{"formula": "HfC12", "sg": "Fm-3m", "xc": "r2SCAN", "R(589 nm) [%]": 63.63, "real refractive index (589 nm)": 2.819, "extinction coefficient k at 589 nm": 4.052, "real refractive index (193 nm)": 1.383, "extinction coefficient k at 193 nm": 1.980}
{"formula": "MoS4Se2Ta2", "sg": "P-6m2, #187", "case": "under biaxial strain of +3% in the (0001) plane", "xc": "rev-vdW-DF2", "R(589 nm) [%]": 35.91, "real refractive index (589 nm)": 3.846, "extinction coefficient k at 589 nm": 0.722, "real refractive index (193 nm)": 2.068, "extinction coefficient k at 193 nm": 1.948}
{"formula": "S2Se5Sn4Te", "sg": "P3m1, #156", "xc": "r²SCAN+D3(BJ)", "R(589 nm) [%]": 32.28, "real refractive index (589 nm)": 3.443, "extinction coefficient k at 589 nm": 0.771, "real refractive index (193 nm)": 1.776, "extinction coefficient k at 193 nm": 2.530}
{"formula": "GaHf2Ni4Zn", "sg": "P-3m1, #164", "case": "uniaxial strain ε = -1.6% along [1-100]", "xc": "PBEsol", "R(589 nm) [%]": 48.05, "real refractive index (589 nm)": 2.711, "extinction coefficient k at 589 nm": 2.665, "real refractive index (193 nm)": 1.371, "extinction coefficient k at 193 nm": 2.276}
{"formula": "Ca2O4Rh", "sg": "I4/mmm, #139", "xc": "LAK", "R(589 nm) [%]": 17.12, "real refractive index (589 nm)": 2.329, "extinction coefficient k at 589 nm": 0.398, "real refractive index (193 nm)": 1.653, "extinction coefficient k at 193 nm": 1.307}
{"formula": "MnAu5", "sg": "Pmmn", "case": "spins ferromagnetic", "xc": "r2SCAN", "R(589 nm) [%]": 59.66, "real refractive index (589 nm)": 1.467, "extinction coefficient k at 589 nm": 2.909, "extinction coefficient k at 193 nm": 1.438}
{"formula": "WPt2S4Se2", "sg": "P3m1", "xc": "rev-vdW-DF2", "R(589 nm) [%]": 43.32, "real refractive index (589 nm)": 3.496, "extinction coefficient k at 589 nm": 2.111, "real refractive index (193 nm)": 1.896, "extinction coefficient k at 193 nm": 1.985}
{"formula": "CNNbZr", "sg": "Pmma, #51", "xc": "LAK", "R(589 nm) [%]": 41.47, "real refractive index (589 nm)": 2.287, "extinction coefficient k at 589 nm": 2.197, "real refractive index (193 nm)": 2.305, "extinction coefficient k at 193 nm": 2.260}